DFT results

amorphous InGaZnO4 of low density (4.75 g/cm³), O atom (neighbours Zn at 1.87 Å (which has 4 O), In at 2.04 Å (5 O), In at 2.10 Å (4 O); 2.84 Å from the defect) at interstitial H (charge -1; as H on metal; nearest metals In at 1.7 Å, Ga at 2.8 Å, Ga at 3.5 Å and Zn at 3.7 Å) | HSE06 ΔSCF on r2SCAN geometries (remark: not checked against measurements; a learned potential made the glass; usually not the lowest form at this charge; without the cell's charged background, about 0.2 eV higher per unit of positive charge) | oxygen 1s core-level binding energy minus its mean value in the film without defects: -1.02 eV